Computed values

PBEsol+U+SOC run on CuKCs₂F₆ double perovskite, -2.4% biaxial strain in the (111) plane finished: highest spin moment of any atom = 1.169 Bohr magnetons, max. abs. orbital moment on a single atom = 0.110 Bohr magnetons
r2SCAN+SOC run on cesium potassium gold chloride (Cs₂K₂AuCl₃) [P4/mmm, no. 123] finished: mixing energy relative to K₄AuCl₃ and Cs₄AuCl₃ in the Pm3̄m structure = 35.45 meV atom⁻¹
SevenNet-0 (machine-learned potential) run on Al₃In₂As₃Sb₂ [Imm2, no. 44] finished: isotropic shear modulus μ (Hill approximation) = 18.48 GPa, Hill Young's modulus EH = 49.40 GPa, Voigt-Reuss-Hill Poisson ratio ν_VRH = 0.336, empirical-model Hv = 2.791 GPa, longitudinal wave velocity of the polycrystalline aggregate = 4.048 km/s, transverse sound velocity vt of the polycrystalline aggregate = 2.010 km/s
GGA-PBEsol run on chromium molybdenum ruthenium silicide (CrMo₂Ru₆Si₃) [Immm, no. 71] (remark: without LO-TO splitting) finished: highest Γ-point phonon frequency = 354 cm-1
r²SCAN run on TaMo5Ir2 [P-4m2] finished: formation energy = -0.18 eV/atom
B3LYP run on B2NP [P-4m2], +1% biaxial strain in the (001) plane finished: theoretical electronic band gap = 2.18 eV
r²SCAN run on La-Au-Pd compound LaAu₄Pd [F4̄3m, no. 216] finished: theoretical electronic band gap = 0.00 eV
r2SCANh+SOC run on magnesium zinc indium oxide (MgZnIn₄O₈) [F4̄3m, no. 216] finished: theoretical electronic band gap = 3.05 eV
GGA-PBEsol run on Ti-Rh-Zn-Al compound TiRh₄Zn₂Al [P4/mmm, no. 123] (remark: without LO-TO splitting) finished: highest Γ-point phonon frequency = 328 cm-1
AM05 run on barium magnesium oxide (BaMg₇O₈) [P6̄m2, no. 187] finished: volume per atom = 11.4 Å^3/atom
SevenNet-0 (machine-learned potential) run on HgBa₃N₂O [P4/mmm, no. 123] finished: isotropic shear modulus μ (Hill approximation) = 24.51 GPa, Hill Young's modulus EH = 63.42 GPa, elastic stiffness c11 = 73.55 GPa, elastic stiffness c12 = 29.79 GPa, elastic stiffness c13 = 38.16 GPa, elastic stiffness c33 = 116.4 GPa
HISS run on hafnium zirconium titanium nitride (HfZr₂TiN₄) [Cmmm, no. 65] finished: average DOS within approximately ±0.2 eV of the Fermi level = 0.262 states/eV per atom
GGA-PBEsol run on Al₂GaAs₂Sb [I4̄m2, no. 119], +2.25% uniaxial strain along [100] (remark: without LO-TO splitting) finished: highest Γ-point phonon frequency = 358 cm-1
SevenNet-l3i5 (machine-learned potential) run on Zn₂Pt₂Rh₂MoNb [C222, no. 21] finished: bulk modulus B0 = 190 GPa
LDA run on MnZrF6 [R-3] (remark: doubtful) finished: me* = 1.68 m0
PBE0 run on Ga₂Al₂NAs₃ [Cm, no. 8] finished: volume per atom = 19.2 Å^3/atom
GGA-PBEsol run on strontium cadmium bismuth fluoride (SrCdBiF) [P4/nmm, no. 129], +2% uniaxial strain along [110] finished: volume per atom = 23.9 Å^3/atom
GGA-PBEsol run on InSb₂O₄Br [P4/mmm, no. 123] finished: transverse sound velocity vt of the polycrystalline aggregate = 2.514 km/s, Debye temperature (elastic) = 334.8 K
GGA-PBEsol run on B2 RuV, +1.5% uniaxial strain along [111] finished: average DOS within approximately ±0.2 eV of the Fermi level = 1.610 states/eV per atom, mean Fermi velocity ⟨vF⟩ = 3.014 10⁵ m/s, strain energy = 2.490 meV atom⁻¹, uniaxial stress (+ tensile, − compressive) = 4.106 GPa
GGA-PBEsol run on Sr₄TeSe₃ [R3̄m, no. 166] finished: bulk modulus B0 = 43 GPa
PET-MAD-S 1.6 (machine-learned potential) run on Ti-Rh compound Ti₂Rh [I4/mmm, no. 139], -1% uniaxial strain along [001] (remark: without LO-TO splitting) finished: highest Γ-point phonon frequency = 336 cm-1
MACE-MPA-0 (machine-learned potential) run on La-Cu-Al-Ga compound LaCuAl₂Ga [I4mm, no. 107], -1.5% biaxial strain in the (001) plane (remark: without LO-TO splitting) finished: highest Γ-point phonon frequency = 283 cm-1
PET-MAD-S 1.6 (machine-learned potential) run on monoclinic zirconium(IV) molybdate [C2/c, no. 15], -2% uniaxial strain along [100] finished: strain energy = 1.426 meV atom⁻¹, uniaxial stress (+ tensile, − compressive) = -1.605 GPa
r²SCAN run on Li-Ta-Ir-Al compound LiTaIrAl [F4̄3m, no. 216], +1.5% biaxial strain in the (001) plane finished: static εr = 32.0
PET-OMAD-S (machine-learned potential) run on Ga₅P₃Sb₂ [R3m, no. 160] finished: volume per atom = 23.2 Å^3/atom
HISS run on CaPtSiGe2 [I4mm], -1.2% biaxial strain in the (110) plane finished: volume per atom = 18.5 Å^3/atom
r²SCAN run on zinc iron antimonide (ZnFeSb) [P4/nmm, no. 129], on the lattice of CuFeSb finished: average DOS within approximately ±0.2 eV of the Fermi level = 0.373 states/eV per atom, spin polarization P close to the Fermi level = -18.88 %, highest spin moment of any atom = 2.786 Bohr magnetons
r²SCAN run on hafnium gallium antimonide (Hf₂GaSb₃) [P4̄m2, no. 115], at 3 GPa finished: lowest q = 0 optical phonon frequency ν_opt (minus sign if imaginary) = 80.25 cm-1
SevenNet-0 (machine-learned potential) run on zinc rhodium fluoride (ZnRhF₆) [R3̄, no. 148], +2.4% biaxial strain in the (0001) plane finished: strain energy = 1.134 meV atom⁻¹, half-trace of the in-plane stress tensor (compression negative) = 0.617 GPa
HISS run on Zn₄Cd₄S₅Se₃ [R3m, no. 160], on the lattice of Mg4Zn4S5Se3 finished: theoretical electronic band gap = 2.25 eV
GGA-PBEsol run on ilmenite-type magnesium titanium trioxide, -1.5% uniaxial strain along [0001] finished: strain energy = 1.814 meV atom⁻¹, uniaxial stress (+ tensile, − compressive) = -3.507 GPa
GGA-PBEsol run on Nb-Ni compound NbNi₂ [C2/m, no. 12] finished: average DOS within approximately ±0.4 eV of the Fermi level = 0.753 states/eV per atom, highest zone-center phonon frequency of the computed cell = 282.7 cm-1